Relaxed structures from a DFT study of Zr(cyclo[C(CH2)CHCHCHCH])(MeCp) adsorbed on Al-terminated D023-ZrAl3(110)

They can include metastable forms and reference structures, such as a clean host or a free molecule. Learned potentials proposed many of the starting structures, and made any amorphous part.

A slab (Al110C12H13Zr31), relaxed in rev-vdW-DF2 with the first 80 atoms held:
166
Lattice="16.5987 0 0 -7.5872 14.7631 0 0 0 27.5" pbc="T T F"
Al 8.299 0 6
Al 15.389 0.738 6
Al 5.881 1.476 6
Al 12.971 2.215 6
Al 3.462 2.953 6
Al 10.552 3.691 6
Al 1.044 4.429 6
Al 8.134 5.167 6
Al -1.375 5.905 6
Al 5.715 6.643 6
Al -3.794 7.382 6
Al 3.296 8.12 6
Al 10.386 8.858 6
Al 0.878 9.596 6
Al 7.968 10.334 6
Al -1.541 11.072 6
Al 5.549 11.81 6
Al -3.959 12.549 6
Al 3.131 13.287 6
Al -6.378 14.025 6
Al 3.546 0.37 7.417
Zr 10.692 1.2 7.417
Zr 1.07 1.753 7.417
Al 8.216 2.583 7.417
Al -1.292 3.323 7.417
Zr 5.854 4.153 7.417
Zr 12.831 4.705 7.417
Al 3.379 5.535 7.417
Al 10.47 6.275 7.417
Zr 1.017 7.105 7.417
Zr 7.994 7.658 7.417
Al -1.458 8.488 7.417
Al 5.633 9.228 7.417
Zr -3.82 10.058 7.417
Zr 3.157 10.611 7.417
Al 10.303 11.441 7.417
Al 0.796 12.181 7.417
Zr 7.942 13.011 7.417
Zr -1.68 13.563 7.417
Al 5.466 14.393 7.417
Al 8.299 0 8.834
Al 15.389 0.738 8.834
Al 5.881 1.476 8.834
Al 12.971 2.215 8.834
Al 3.462 2.953 8.834
Al 10.552 3.691 8.834
Al 1.044 4.429 8.834
Al 8.134 5.167 8.834
Al -1.375 5.905 8.834
Al 5.715 6.643 8.834
Al -3.794 7.382 8.834
Al 3.296 8.12 8.834
Al 10.386 8.858 8.834
Al 0.878 9.596 8.834
Al 7.968 10.334 8.834
Al -1.541 11.072 8.834
Al 5.549 11.81 8.834
Al -3.959 12.549 8.834
Al 3.131 13.287 8.834
Al -6.378 14.025 8.834
Zr 3.488 0.276 10.25
Al 10.634 1.106 10.25
Al 1.127 1.846 10.25
Zr 8.273 2.676 10.25
Zr -1.349 3.229 10.25
Al 5.797 4.059 10.25
Al 12.889 4.799 10.25
Zr 3.436 5.629 10.25
Zr 10.413 6.182 10.25
Al 0.96 7.012 10.25
Al 8.051 7.752 10.25
Zr -1.401 8.582 10.25
Zr 5.576 9.134 10.25
Al -3.877 9.964 10.25
Al 3.214 10.704 10.25
Zr 10.36 11.534 10.25
Zr 0.738 12.087 10.25
Al 7.885 12.917 10.25
Al -1.623 13.657 10.25
Zr 5.523 14.487 10.25
Al 8.301 -0.001 11.581
Al 5.882 1.474 11.586
Al 3.472 2.951 11.581
Al 1.046 4.429 11.576
Al -1.377 5.912 11.55
Al 12.795 7.392 11.558
Al 7.972 10.323 11.562
Al 5.547 11.808 11.581
Al 3.129 13.286 11.582
Al 15.364 0.753 11.716
Al 12.983 2.207 11.719
Al 10.536 3.706 11.724
Al 8.15 5.158 11.726
Al 5.702 6.65 11.723
Al 3.315 8.108 11.722
Al 10.401 8.857 11.709
Al 0.866 9.604 11.72
Al -1.524 11.054 11.744
Al -3.977 12.555 11.732
Al -6.389 14.03 11.656
Zr 1.081 1.775 13.036
Zr 12.843 4.728 13.041
Zr 1.018 7.092 13.046
Zr 7.921 12.99 13.035
Zr -1.664 13.56 13.042
Zr 10.683 1.191 13.052
Zr 5.853 4.138 13.057
Zr 7.999 7.668 13.06
Zr -3.813 10.062 13.1
Zr 3.162 10.616 13.053
Al 3.503 0.269 13.346
Al -1.409 8.554 13.311
Al 8.268 2.661 13.421
Al -1.344 3.234 13.405
Al 3.428 5.608 13.408
Al 10.438 6.229 13.373
Al 5.579 9.148 13.408
Al 10.381 11.529 13.372
Al 0.739 12.081 13.419
Al 5.504 14.471 13.402
Al 5.878 1.455 14.236
Al 3.47 2.951 14.232
Al 1.045 4.426 14.224
Al -1.357 5.881 14.168
Al -3.801 7.421 14.202
Al 7.966 10.333 14.195
Al 5.541 11.811 14.232
Al 3.125 13.28 14.23
Al 0.706 14.749 14.227
Al -6.453 14.079 14.414
Al 15.361 0.747 14.549
Al 10.355 8.819 14.513
Al 12.971 2.219 14.551
Al 10.552 3.714 14.561
Al 8.168 5.169 14.561
Al 5.705 6.649 14.557
Al 3.306 8.11 14.56
Al 0.859 9.586 14.566
Al -1.541 11.017 14.629
Al -3.85 12.577 14.752
H 9.902 11.694 15.933
H -1.571 7.914 16.094
H 12.854 6.239 16.28
Zr -4.334 9.547 16.713
C -4.209 13.058 16.707
C 10.451 11.345 16.805
H -4.761 14.012 16.775
C -3.514 7.1 16.911
C -2.349 7.922 16.856
H -3.24 13.214 17.207
C -4.97 11.947 17.33
H 9.13 9.691 17.552
H 10.545 6.318 17.731
C 10.034 10.286 17.659
C -2.349 8.745 18.009
C 12.367 7.401 18.106
H -1.583 9.473 18.271
C -4.629 11.214 18.503
C 11.146 6.674 18.58
C 10.964 10.219 18.719
C -3.478 8.385 18.795
H 11.432 5.796 19.181
H 10.506 7.308 19.21
H -3.786 11.433 19.156
H 10.892 9.554 19.573
H -3.71 8.791 19.775

A slab (Al110C12H13Zr31), relaxed in rev-vdW-DF2 with the first 80 atoms held:
166
Lattice="16.5987 0 0 -7.5872 14.7631 0 0 0 27.5" pbc="T T F"
Al 8.299 0 6
Al 15.389 0.738 6
Al 5.881 1.476 6
Al 12.971 2.215 6
Al 3.462 2.953 6
Al 10.552 3.691 6
Al 1.044 4.429 6
Al 8.134 5.167 6
Al -1.375 5.905 6
Al 5.715 6.643 6
Al -3.794 7.382 6
Al 3.296 8.12 6
Al 10.386 8.858 6
Al 0.878 9.596 6
Al 7.968 10.334 6
Al -1.541 11.072 6
Al 5.549 11.81 6
Al -3.959 12.549 6
Al 3.131 13.287 6
Al -6.378 14.025 6
Al 3.546 0.37 7.417
Zr 10.692 1.2 7.417
Zr 1.07 1.753 7.417
Al 8.216 2.583 7.417
Al -1.292 3.323 7.417
Zr 5.854 4.153 7.417
Zr 12.831 4.705 7.417
Al 3.379 5.535 7.417
Al 10.47 6.275 7.417
Zr 1.017 7.105 7.417
Zr 7.994 7.658 7.417
Al -1.458 8.488 7.417
Al 5.633 9.228 7.417
Zr -3.82 10.058 7.417
Zr 3.157 10.611 7.417
Al 10.303 11.441 7.417
Al 0.796 12.181 7.417
Zr 7.942 13.011 7.417
Zr -1.68 13.563 7.417
Al 5.466 14.393 7.417
Al 8.299 0 8.834
Al 15.389 0.738 8.834
Al 5.881 1.476 8.834
Al 12.971 2.215 8.834
Al 3.462 2.953 8.834
Al 10.552 3.691 8.834
Al 1.044 4.429 8.834
Al 8.134 5.167 8.834
Al -1.375 5.905 8.834
Al 5.715 6.643 8.834
Al -3.794 7.382 8.834
Al 3.296 8.12 8.834
Al 10.386 8.858 8.834
Al 0.878 9.596 8.834
Al 7.968 10.334 8.834
Al -1.541 11.072 8.834
Al 5.549 11.81 8.834
Al -3.959 12.549 8.834
Al 3.131 13.287 8.834
Al -6.378 14.025 8.834
Zr 3.488 0.276 10.25
Al 10.634 1.106 10.25
Al 1.127 1.846 10.25
Zr 8.273 2.676 10.25
Zr -1.349 3.229 10.25
Al 5.797 4.059 10.25
Al 12.889 4.799 10.25
Zr 3.436 5.629 10.25
Zr 10.413 6.182 10.25
Al 0.96 7.012 10.25
Al 8.051 7.752 10.25
Zr -1.401 8.582 10.25
Zr 5.576 9.134 10.25
Al -3.877 9.964 10.25
Al 3.214 10.704 10.25
Zr 10.36 11.534 10.25
Zr 0.738 12.087 10.25
Al 7.885 12.917 10.25
Al -1.623 13.657 10.25
Zr 5.523 14.487 10.25
Al 5.888 1.478 11.553
Al 3.462 2.955 11.576
Al 1.038 4.437 11.581
Al -1.378 5.905 11.586
Al -3.795 7.383 11.581
Al 10.386 8.856 11.582
Al 7.967 10.332 11.581
Al 5.537 11.809 11.562
Al 0.725 14.759 11.558
Al 15.399 0.731 11.656
Al 12.985 2.201 11.732
Al 10.53 3.696 11.739
Al 8.145 5.161 11.717
Al 5.696 6.656 11.722
Al 3.309 8.111 11.723
Al 0.863 9.607 11.724
Al -1.52 11.065 11.723
Al -3.972 12.556 11.719
Al 3.123 13.3 11.707
Al -6.353 14.009 11.716
Zr 1.084 1.773 13.036
Zr 5.842 4.147 13.046
Zr 12.822 4.718 13.044
Zr 7.932 12.983 13.035
Zr -1.667 13.583 13.043
Zr 10.692 1.208 13.101
Zr 1.005 7.098 13.057
Zr 7.997 7.667 13.052
Zr -3.824 10.047 13.052
Zr 3.163 10.621 13.06
Al 8.252 2.659 13.313
Al -1.362 3.238 13.349
Al 3.49 0.283 13.406
Al 3.421 5.613 13.408
Al 10.409 6.185 13.414
Al -1.412 8.571 13.421
Al 5.585 9.145 13.408
Al 10.354 11.511 13.401
Al 0.769 12.131 13.373
Al 5.51 14.504 13.372
Al 8.33 0.013 14.2
Al 5.851 1.479 14.173
Al 3.458 2.953 14.225
Al 1.038 4.435 14.232
Al -1.392 5.893 14.236
Al 12.797 7.371 14.227
Al 10.383 8.852 14.231
Al 7.971 10.329 14.232
Al 5.548 11.811 14.195
Al 15.472 0.696 14.414
Al 3.108 13.248 14.509
Al -6.358 14.004 14.549
Al 10.508 3.67 14.608
Al 8.133 5.151 14.552
Al 5.702 6.648 14.56
Al 3.306 8.114 14.557
Al 0.864 9.628 14.558
Al -1.52 11.083 14.559
Al -3.958 12.551 14.551
Al 12.945 2.324 14.761
H 5.874 14.143 15.934
H 7.729 2.199 16.097
H -0.281 14.264 16.374
Zr 10.479 0.512 16.729
C 13.535 2.215 16.718
H 14.638 2.166 16.782
C 5.317 14.468 16.809
C 8.124 1.548 16.876
C 7.944 0.136 16.989
H 13.228 3.145 17.225
C 12.903 1.025 17.339
H 9.268 4.052 17.462
H 4.444 12.536 17.546
C 4.566 13.61 17.662
C 8.855 2.005 18.008
C 0.992 14.478 18.187
C 9.147 3.43 18.362
C 12.098 0.987 18.515
H 1.022 13.457 18.562
C 4.082 14.401 18.726
C 9.095 0.868 18.826
H 8.314 3.855 18.947
H 10.06 3.524 18.969
H 11.917 1.833 19.175
H 3.508 14.033 19.57
H 9.592 0.898 19.792

A slab (Al110C12H13Zr31), relaxed in rev-vdW-DF2 with the first 80 atoms held:
166
Lattice="16.5987 0 0 -7.5872 14.7631 0 0 0 27.5" pbc="T T F"
Al 8.299 0 6
Al 15.389 0.738 6
Al 5.881 1.476 6
Al 12.971 2.215 6
Al 3.462 2.953 6
Al 10.552 3.691 6
Al 1.044 4.429 6
Al 8.134 5.167 6
Al -1.375 5.905 6
Al 5.715 6.643 6
Al -3.794 7.382 6
Al 3.296 8.12 6
Al 10.386 8.858 6
Al 0.878 9.596 6
Al 7.968 10.334 6
Al -1.541 11.072 6
Al 5.549 11.81 6
Al -3.959 12.549 6
Al 3.131 13.287 6
Al -6.378 14.025 6
Al 3.546 0.37 7.417
Zr 10.692 1.2 7.417
Zr 1.07 1.753 7.417
Al 8.216 2.583 7.417
Al -1.292 3.323 7.417
Zr 5.854 4.153 7.417
Zr 12.831 4.705 7.417
Al 3.379 5.535 7.417
Al 10.47 6.275 7.417
Zr 1.017 7.105 7.417
Zr 7.994 7.658 7.417
Al -1.458 8.488 7.417
Al 5.633 9.228 7.417
Zr -3.82 10.058 7.417
Zr 3.157 10.611 7.417
Al 10.303 11.441 7.417
Al 0.796 12.181 7.417
Zr 7.942 13.011 7.417
Zr -1.68 13.563 7.417
Al 5.466 14.393 7.417
Al 8.299 0 8.834
Al 15.389 0.738 8.834
Al 5.881 1.476 8.834
Al 12.971 2.215 8.834
Al 3.462 2.953 8.834
Al 10.552 3.691 8.834
Al 1.044 4.429 8.834
Al 8.134 5.167 8.834
Al -1.375 5.905 8.834
Al 5.715 6.643 8.834
Al -3.794 7.382 8.834
Al 3.296 8.12 8.834
Al 10.386 8.858 8.834
Al 0.878 9.596 8.834
Al 7.968 10.334 8.834
Al -1.541 11.072 8.834
Al 5.549 11.81 8.834
Al -3.959 12.549 8.834
Al 3.131 13.287 8.834
Al -6.378 14.025 8.834
Zr 3.488 0.276 10.25
Al 10.634 1.106 10.25
Al 1.127 1.846 10.25
Zr 8.273 2.676 10.25
Zr -1.349 3.229 10.25
Al 5.797 4.059 10.25
Al 12.889 4.799 10.25
Zr 3.436 5.629 10.25
Zr 10.413 6.182 10.25
Al 0.96 7.012 10.25
Al 8.051 7.752 10.25
Zr -1.401 8.582 10.25
Zr 5.576 9.134 10.25
Al -3.877 9.964 10.25
Al 3.214 10.704 10.25
Zr 10.36 11.534 10.25
Zr 0.738 12.087 10.25
Al 7.885 12.917 10.25
Al -1.623 13.657 10.25
Zr 5.523 14.487 10.25
Al 1.047 4.427 11.547
Al 8.302 0 11.584
Al 5.881 1.471 11.578
Al 3.47 2.95 11.576
Al -1.387 5.91 11.585
Al 10.388 8.856 11.572
Al 7.964 10.338 11.576
Al 5.545 11.809 11.581
Al 3.132 13.289 11.581
Al 15.393 0.737 11.707
Al 13.006 2.2 11.737
Al 10.564 3.707 11.682
Al 8.137 5.171 11.691
Al 5.689 6.657 11.714
Al 12.794 7.377 11.677
Al 3.307 8.114 11.716
Al 0.854 9.604 11.722
Al -1.531 11.055 11.726
Al -3.971 12.552 11.722
Al -6.354 14.007 11.719
Zr 10.7 1.222 13.042
Zr 1.099 1.749 13.039
Zr 5.847 4.142 13.042
Zr 1.01 7.082 13.031
Zr 7.981 7.694 13.031
Zr 7.938 12.992 13.043
Zr 12.86 4.697 13.089
Zr -3.843 10.039 13.062
Zr 3.153 10.625 13.053
Zr -1.667 13.569 13.054
Al 10.419 6.234 13.308
Al 3.511 0.285 13.407
Al 3.437 5.617 13.4
Al -1.469 8.484 13.361
Al 5.571 9.163 13.407
Al 10.346 11.521 13.406
Al 0.739 12.092 13.432
Al 5.531 14.508 13.415
Al 8.301 2.705 13.457
Al -1.335 3.184 13.477
Al 8.322 0.02 14.226
Al 5.9 1.478 14.223
Al 3.476 2.946 14.224
Al 1.077 4.407 14.159
Al 10.351 8.881 14.224
Al 7.951 10.345 14.229
Al 5.54 11.826 14.228
Al 3.136 13.311 14.225
Al -1.373 5.829 14.275
Al 15.43 0.7 14.531
Al 10.635 3.792 14.51
Al 8.116 5.22 14.463
Al 5.697 6.662 14.546
Al 12.675 7.368 14.469
Al 3.287 8.116 14.551
Al 0.836 9.566 14.551
Al -1.543 11.024 14.558
Al -3.964 12.544 14.557
Al -6.355 14.01 14.553
Al 12.976 2.18 14.829
H -0.296 6.528 15.998
H 9.856 3.503 16.401
H -2.217 8.318 16.441
Zr 13.097 5.257 16.497
C -1.254 6.261 16.478
H 11.56 1.123 16.649
H -0.375 3.465 16.654
C 12.345 1.873 16.828
C 10.79 3.958 16.778
C -2.146 7.338 16.91
C 11.823 3.128 17.372
H 9.984 5.991 17.354
H 13.134 1.44 17.458
C -1.253 5.243 17.536
C 10.72 5.205 17.511
C -0.367 4.038 17.595
H 0.682 4.331 17.784
C -2.624 6.991 18.189
H -0.675 3.361 18.406
C 12.354 3.874 18.449
C 11.659 5.124 18.553
C -2.051 5.753 18.576
H -3.311 7.59 18.783
H 13.125 3.502 19.118
H 11.8 5.865 19.334
H -2.227 5.256 19.527

A slab (Al110C12H13Zr31), relaxed in rev-vdW-DF2 with the first 80 atoms held:
166
Lattice="16.5987 0 0 -7.5872 14.7631 0 0 0 27.5" pbc="T T F"
Al 8.299 0 6
Al 15.389 0.738 6
Al 5.881 1.476 6
Al 12.971 2.215 6
Al 3.462 2.953 6
Al 10.552 3.691 6
Al 1.044 4.429 6
Al 8.134 5.167 6
Al -1.375 5.905 6
Al 5.715 6.643 6
Al -3.794 7.382 6
Al 3.296 8.12 6
Al 10.386 8.858 6
Al 0.878 9.596 6
Al 7.968 10.334 6
Al -1.541 11.072 6
Al 5.549 11.81 6
Al -3.959 12.549 6
Al 3.131 13.287 6
Al -6.378 14.025 6
Al 3.546 0.37 7.417
Zr 10.692 1.2 7.417
Zr 1.07 1.753 7.417
Al 8.216 2.583 7.417
Al -1.292 3.323 7.417
Zr 5.854 4.153 7.417
Zr 12.831 4.705 7.417
Al 3.379 5.535 7.417
Al 10.47 6.275 7.417
Zr 1.017 7.105 7.417
Zr 7.994 7.658 7.417
Al -1.458 8.488 7.417
Al 5.633 9.228 7.417
Zr -3.82 10.058 7.417
Zr 3.157 10.611 7.417
Al 10.303 11.441 7.417
Al 0.796 12.181 7.417
Zr 7.942 13.011 7.417
Zr -1.68 13.563 7.417
Al 5.466 14.393 7.417
Al 8.299 0 8.834
Al 15.389 0.738 8.834
Al 5.881 1.476 8.834
Al 12.971 2.215 8.834
Al 3.462 2.953 8.834
Al 10.552 3.691 8.834
Al 1.044 4.429 8.834
Al 8.134 5.167 8.834
Al -1.375 5.905 8.834
Al 5.715 6.643 8.834
Al -3.794 7.382 8.834
Al 3.296 8.12 8.834
Al 10.386 8.858 8.834
Al 0.878 9.596 8.834
Al 7.968 10.334 8.834
Al -1.541 11.072 8.834
Al 5.549 11.81 8.834
Al -3.959 12.549 8.834
Al 3.131 13.287 8.834
Al -6.378 14.025 8.834
Zr 3.488 0.276 10.25
Al 10.634 1.106 10.25
Al 1.127 1.846 10.25
Zr 8.273 2.676 10.25
Zr -1.349 3.229 10.25
Al 5.797 4.059 10.25
Al 12.889 4.799 10.25
Zr 3.436 5.629 10.25
Zr 10.413 6.182 10.25
Al 0.96 7.012 10.25
Al 8.051 7.752 10.25
Zr -1.401 8.582 10.25
Zr 5.576 9.134 10.25
Al -3.877 9.964 10.25
Al 3.214 10.704 10.25
Zr 10.36 11.534 10.25
Zr 0.738 12.087 10.25
Al 7.885 12.917 10.25
Al -1.623 13.657 10.25
Zr 5.523 14.487 10.25
Al 10.388 8.859 11.548
Al 8.293 -0.001 11.58
Al 5.879 1.479 11.579
Al 3.465 2.955 11.579
Al 1.046 4.434 11.58
Al -1.374 5.904 11.586
Al -3.792 7.378 11.576
Al 7.962 10.343 11.572
Al 3.135 13.288 11.58
Al 15.392 0.739 11.687
Al 12.977 2.203 11.707
Al 10.53 3.706 11.711
Al 8.141 5.166 11.715
Al 5.695 6.666 11.725
Al 3.311 8.119 11.729
Al 0.868 9.605 11.725
Al -1.517 11.059 11.723
Al 5.553 11.819 11.665
Al -3.958 12.551 11.707
Al -6.34 13.992 11.758
Zr 10.657 1.203 13.021
Zr 1.093 1.751 13.027
Zr 5.836 4.153 13.05
Zr 8.004 7.692 13.038
Zr -3.814 10.037 13.045
Zr -1.67 13.574 13.049
Zr 12.824 4.701 13.051
Zr 1.009 7.088 13.055
Zr 3.167 10.644 13.068
Zr 7.937 13.01 13.072
Al 10.364 11.502 13.338
Al 5.515 14.523 13.327
Al 3.487 0.263 13.435
Al 8.243 2.677 13.395
Al -1.382 3.172 13.397
Al 3.424 5.618 13.42
Al 10.413 6.192 13.378
Al -1.408 8.554 13.415
Al 5.616 9.222 13.4
Al 0.748 12.112 13.416
Al 8.296 0.018 14.225
Al 5.872 1.48 14.225
Al 3.452 2.938 14.225
Al 1.025 4.402 14.224
Al -1.38 5.875 14.234
Al 12.811 7.357 14.219
Al 10.413 8.827 14.165
Al 7.979 10.399 14.243
Al 3.118 13.324 14.235
Al 5.516 11.899 14.407
Al 10.502 3.722 14.522
Al 8.123 5.189 14.54
Al -3.947 12.528 14.54
Al 15.536 0.675 14.574
Al 5.713 6.688 14.554
Al 3.324 8.13 14.555
Al 0.872 9.603 14.555
Al -1.525 11.061 14.555
Al 12.846 2.21 14.67
Al -6.355 13.955 14.7
H 8.127 9.335 16.067
Zr 7.908 12.789 16.328
H -0.782 2.218 16.45
C 12.993 1.673 16.635
H 5.354 9.834 16.552
C 8.162 10.3 16.599
H 10.376 10.773 16.607
C 15.511 1.197 16.706
H 12.036 1.228 16.944
C 14.143 0.865 17.032
H 13.081 2.669 17.109
C 9.397 10.881 17.073
C 16.373 0.343 17.509
C 7.106 10.663 17.52
H 0.844 0.483 17.642
C 5.73 10.077 17.557
C 6.586 14.491 17.88
H 5.01 10.757 18.034
H 5.741 9.137 18.137
C 9.102 11.591 18.242
H 5.705 14.054 18.349
C 7.952 14.291 18.29
C 7.705 11.455 18.515
H 9.82 12.165 18.824
H 8.274 13.743 19.164
H 7.174 11.879 19.365
